DFT results

* Rh2Si (Pnma), Rh(Si): LAK + defect scattering theory (remark: not checked against measurements) residual resistivity in the dilute limit (averaged over directions) 60.0 μΩ cm per at.%
* 2H-aluminum nitride, K(i), in the most stable geometry along its diffusion pathway: r²SCAN (remark: depends on the cell's size; a rival form or path lies close; not checked against measurements) relaxation volume (charge +1, Fermi level at the valence band top) 19.6 Å³, relaxation volume (charge +1, Fermi level at the conduction band bottom) 26.3 Å³
* the aqueous cleavage of the Si-Cl bond of SiCl3-Cl by HF, 3 further explicit waters, etchant at 1 mol/L, associative path: ωB97M-V/C-PCM//B3LYP-D4 (remark: this method missed its lab check; the change with temperature is unreliable) log10 of the Eyring rate per bond in s⁻¹ (80 °C, 1 mol/L of etchant) 1.5
* non-crystalline In–Ga–Zn oxide with [In]:[Ga]:[Zn] = 2:2:1, O atom (bonded to 2 In and 1 Ga at 1.79 to 2.12 Å), sample 4, generated by quenching, no defect introduced: r²SCAN (remark: such values missed their lab check; a learned potential made the glass) quadrupole coupling C_Q of ¹⁷O 5.67 MHz, field-gradient asymmetry η 0.43
* gas-phase EI fragmentation SiFBr + e⁻ → [SiBr]⁺ + F + 2e⁻: PBE0-D3(BJ)//ωB97X-D3(BJ) (remark: not checked against measurements) thermochemical threshold energy at 0 K 13.45 eV
* amorphous HfO2 on an amorphous In3GaZn2O8 substrate, Zn atom (bonded to 4 O at 2.04 to 2.13 Å; 1.9 Å from the defect's centre; 1.6 Å into the amorphous In3GaZn2O8 from the interface) at an O vacancy (charge 0; 1.6 Å into the amorphous In3GaZn2O8 from the interface) in a stack: r²SCAN ΔSCF on HSE06 geometries (remark: atoms' shifts narrowly missed their lab check; one small model of the interface) core-level Zn 2p binding-energy shift (relative to the same atom without the defect) -0.13 eV
* aqueous complex formation ([Mn(H2O)6]^2+ + C2H7NO = [Mn(C2H7NO)(H2O)4]^2+ + 2 H2O), ligand, in any protonation state: ethanolamine: PBE0-D3(BJ)/SMD//B3LYP-D4 with 12 explicit outer waters (remark: the same calculation in ωB97M-V/SMD missed its lab check; the method's mean absolute error on like measurements is 2.2 log units; a structure keeps a stray imaginary mode) log10 of the binding constant at 25 °C 3.7
* atomic Cl adsorbed on hydroxylated bixbyite Y2O3(111), with 3.1 bridging OH per nm², coverage of 0.52 nm⁻²: r²SCAN+rVV10 (remark: the gap nearly closes, so it's sensitive to the cell and method) shortest bond from adsorbate Cl to surface Y 2.98 Å
* In-Ga-O in the amorphous phase (In:Ga at. ratio 1:1), Ga atom (with a share of the trapped electrons; neighbours O at 1.86, 1.88 and 1.97 Å; nearest metal Ga at 2.58 Å; 1.53 Å from the defect) at an O vacancy (charge 0; the missing O was bonded to 1 In and 2 Ga; nearest metals Ga at 1.5 Å, Ga at 1.6 Å, In at 2.3 Å, In at 3.5 Å and Ga at 3.6 Å): HSE06 on r²SCAN geometries (remark: such values missed their lab check; a learned potential made the glass; includes a lasting rearrangement of the glass) quadrupole coupling C_Q of ⁷¹Ga 24.8 MHz, field-gradient asymmetry η 0.41
* polar Pca2₁ phase of ZrO2 with 6.25 cat.% Ge, (001) thin film under +2% epitaxial strain, equal biaxial, one Zr30Ge2O64 SQS supercell, single-domain, Cartesian 1 along the longest lattice vector of the polar cell, 3 along +P with fluorite as the zero of polarization: r²SCAN+rVV10 (remark: not checked against measurements) elastic constant C11 207 GPa, elastic constant C22 347 GPa, elastic constant C33 344 GPa, elastic constant C23 120 GPa, elastic constant C13 65 GPa, elastic constant C12 67 GPa
* a-SiO2 slab with 4.1 surface OH per nm², tricarbonyl(trimethylenemethane)ruthenium adsorbed on a full inhibitor layer of HCOOH (bound by HCOOH + OH* → CHO2* + H2O; 4.1 per nm²), less one molecule per cell,, cell footprint 1.45 nm², gas pressure set to 10 Pa: transition-state theory on HSE06-D3(BJ)//r²SCAN+rVV10 (remark: not checked against measurements; one patch of a glass that a learned potential made; the slab has a lower form; with estimated vibrations) log10 of the equilibrium fractional coverage by the intact molecule, ignoring reactions (250 °C) -8.8
* yttrium (P6_3/mmc), coherent twin boundary with (10-12) as the twin plane: LDA on r²SCAN geometries (remark: not checked against measurements) fault energy 120 mJ/m²
* amorphous In-Ga-Zn oxide (In:Ga:Zn = 1:2:1), O atom (bonded to 1 In and 3 Ga; 3.30 Å from the defect) at an O vacancy (charge 0; the missing O was bonded to 1 In and 2 Ga; nearest metals In at 1.6 Å, Ga at 1.7 Å, Ga at 2.1 Å, Ga at 3.5 Å and Ga at 3.7 Å): LAK on r²SCAN geometries (remark: such values missed their lab check; a learned potential made the glass) quadrupole coupling C_Q of ¹⁷O -2.51 MHz
* the gas-phase ion-pair formation e⁻ + TiF4(CO) → TiF3(CO)⁺ + F⁻ + e⁻: PBE0-D3(BJ)//ωB97X-D3(BJ) (remark: not checked against measurements) thermochemical threshold energy at 0 K 10.35 eV
* HCl adsorbed on 4H-SiC(0001), with one OH on each top Si atom, coverage 1.02 per nm², intact: r²SCAN+rVV10 (remark: an idealized termination) net Bader charge on the adsorbate -0.03 e, vacuum level shift on adsorption 0.52 eV
* Sr-doped polar orthorhombic Hf0.5Zr0.5O2 (Pca2₁) with Sr on 3.12% of cation sites and charge-compensating vacancies on 1.56% of O sites, fully relaxed, single Zr16Hf15SrO63 SQS: r²SCAN+rVV10 volume per cation site 33.77 Å³, mean polar displacement of the anions from their fluorite sites 0.281 Å